First-principles data

Calculations on BaMg<sub>2</sub>P<sub>2</sub> (P-3m1) with RPBE yield an atomic volume of 26.1 Å³ per atom.
Calculations on In<sub>4</sub>Ga<sub>3</sub>P<sub>6</sub>As (Cm) (+3.38% shear, axes [010] and [100]) with r²SCAN yield a mean distance to the closest neighbouring atom of 2.432 Å, a shortest As–neighbor distance in the first coordination shell of 2.450 Å and a longest As bond length in the first coordination shell of 2.633 Å.
Calculations on RuCu (Pm-3m) with LDA yield an atomic volume of 12.1 Å³ per atom.
With r²SCAN, we obtain for Al<sub>4</sub>TeSe<sub>2</sub>S (P3m1) (using the Ga<sub>4</sub>TeSe<sub>2</sub>S cell parameters) a computed lowest direct band-gap energy E<sub>dir</sub> of 1.850 eV.
With HSE06@PBE, we obtain for KInTe2 (I4/mcm) (+4.5% biaxial strain in the (110) plane, other dimensions held) a computed bandgap energy of 1.71 eV.
With GGA-PBEsol, we obtain for In<sub>3</sub>GaTe<sub>2</sub>Se<sub>2</sub> (C2) ((010) plane strained biaxially by +1.5%) a unit-cell edge length a of 10.69 Å, a b lattice parameter of 8.079 Å, a unit-cell edge length c of 6.770 Å, a theoretical density of 6.065 g/cc, a mean distance to the closest neighbouring atom of 2.737 Å and a shortest Ga–neighbor distance in the first coordination shell of 2.453 Å.
With MACE-MPA-0+D3(BJ) (machine-learned potential), we obtain for HfZr3O8 (Amm2) an E<sub>f</sub> of -3.61 eV atom⁻¹.
Calculations on Pt<sub>4</sub>Pd (R-3m) with EAM (force field) yield an atomic volume of 14.9 Å³ per atom.
With GGA-PBEsol, we obtain for In<sub>3</sub>Ga<sub>2</sub>AlP<sub>6</sub> (Cm) ([100] axis strained uniaxially by +2%) a computed lowest direct band-gap energy E<sub>dir</sub> of 0.836 eV.
With PBE+U, we obtain for AgCo7O8 (R-3m) an average electron effective mass of 0.76 m_0.
With PBE+U, we obtain for SrCaSn<sub>2</sub>O<sub>6</sub> (Imm2) (remark: without LO-TO splitting) a maximum zone-center phonon frequency (no LO-TO splitting) of 673 cm^-1.
Calculations on NbZr2O6 (P-3m1) with GGA-PBEsol yield a bulk modulus B<sub>0</sub> of 262 GPa.
With LAK, we obtain for FePtNi<sub>2</sub> (Pmma) ((100) plane strained biaxially by +3%) a total magnetic moment per atom of 1.34 μB/atom.
With PET-OMat-S (machine-learned potential), we obtain for RbAg3BrICl2 (P4/mmm) an E<sub>f</sub> of -0.71 eV atom⁻¹.
With r²SCAN, we obtain for SnSi<sub>2</sub>Ge<sub>3</sub> (I-4m2) a hole eff. mass (directional harmonic avg.) of 0.083 m_0.
Calculations on BAlAsSb (Pmm2) ([010] axis strained uniaxially by +1%) with GGA-PBEsol yield a unit-cell edge length a of 3.774 Å, a b lattice parameter of 3.875 Å, a unit-cell edge length c of 5.639 Å, a theoretical density of 4.721 g/cc, a mean distance to the closest neighbouring atom of 2.287 Å and a shortest As–neighbor distance in the first coordination shell of 2.201 Å.
Calculations on GeBi<sub>2</sub>Sb<sub>2</sub>S<sub>7</sub> (P-3m1) with rev-vdW-DF2 yield an atomic volume of 24.3 Å³ per atom.
Calculations on LuPtBi (P4<sub>2</sub>/mmc) with GGA-PBEsol yield a computed bandgap energy of 0.00 eV.
With MACE-MPA-0 (machine-learned potential), we obtain for LaAl2GaO6 (R3) a polycrystalline shear modulus in the Voigt-Reuss-Hill approximation of 79.95 GPa, a modulus of elasticity (Hill average) of 209.0 GPa, an elastic constant C<sub>11</sub> of 326.1 GPa, an elastic constant C<sub>12</sub> of 141.6 GPa, an elastic constant C<sub>13</sub> of 95.95 GPa and an elastic constant C<sub>33</sub> of 312.9 GPa.
With PBE+U, we obtain for BaCr<sub>3</sub>O<sub>7</sub> (Pmmn) a largest on-site spin moment of 2.380 Bohr magnetons.
With SevenNet-0 (machine-learned potential), we obtain for TiTaMo<sub>2</sub> (Imm2) ((100) plane strained biaxially by +2%) a ΔE vs. the undeformed cell of 7.174 meV/atom and a mean in-plane normal stress in the tension-positive convention of 3.472 GPa.
Calculations on PbBi (P4/mmm) with GGA-PBE yield a unit-cell edge length a of 3.533 Å, a unit-cell edge length c of 5.172 Å, a theoretical density of 10.70 g/cc, a mean distance to the closest neighbouring atom of 3.533 Å and a minimum Pb–neighbor distance d<sub>min</sub> of 3.533 Å.
Calculations on Ta<sub>2</sub>Be (I4/mcm) (using the Ta<sub>2</sub>Ni cell parameters) with LAK yield a computed bandgap energy of 0.00 eV.
With r²SCAN, we obtain for L10 CoNi (remark: doubtful: it includes the strain energy of another functional's geometry) a total energy with respect to the P2/m structure of -17.65 meV/atom.
Calculations on WAlN<sub>2</sub> (P3m1) with PET-OMAD-S (machine-learned potential) yield an E<sub>f</sub> of -0.77 eV atom⁻¹.
Calculations on BaCaTi<sub>2</sub>O<sub>6</sub> (P4/mmm) (under 8 GPa) with rigid-ion Morse (force field) yield an atomic volume of 11.6 Å³ per atom.
Calculations on Sn2ZrTiO6 (P4mm) with LDA (remark: without LO-TO splitting) yield a maximum zone-center phonon frequency (no LO-TO splitting) of 845 cm^-1.
With GGA-PBE, we obtain for BaCaZr<sub>2</sub>O<sub>6</sub> (Pmm2) a bulk modulus B<sub>0</sub> of 126 GPa.
With GGA-PBEsol, we obtain for Fe<sub>2</sub>Pt<sub>3</sub>PdNi<sub>2</sub> (Pmm2) ([001] axis strained uniaxially by -0.8%) a longest Pd bond length in the first coordination shell of 2.741 Å and a mean lateral strain ε<sub>lat</sub> of 0.308 %.
Calculations on cadmium(II) selenide (P3<sub>2</sub>21) with PBE+D3(BJ) yield a bulk modulus B<sub>0</sub> of 22 GPa. Experimentally, CdSe (P63mc) has a bulk modulus of 53 GPa.
With GGA-PBE, we obtain for InGaPAs (P3m1) an E<sub>f</sub> of -0.24 eV atom⁻¹.
With GGA-PBE, we obtain for wurtzite MgTe (P63mc) (+0.8% biaxial strain in the (11-20) plane) a ΔE vs. the undeformed cell of 0.703 meV/atom and a mean in-plane normal stress in the tension-positive convention of 0.421 GPa.